{"formula": "alpha-gallium nitride", "case": "substitutional Li on the Ga site (Li_{Ga}), charge 0, spin 1, about Cs symmetry, nucleus: Ga with 4 N at 1.91 to 1.96 Å, 3.84 Å from the atom with the most spin, mean of 2 alike", "xc": "r2SCAN on HSE06 geometries", "remark": "the isotropic part lacks core polarization; in a test radical the isotropic part was over 25% off the all-electron value", "isotropic hf interaction constant a of ⁶⁹Ga [MHz]": -11.5, "axial hyperfine coupling constant b of ⁶⁹Ga (with A∥ = a + 2b) [MHz]": 0.93}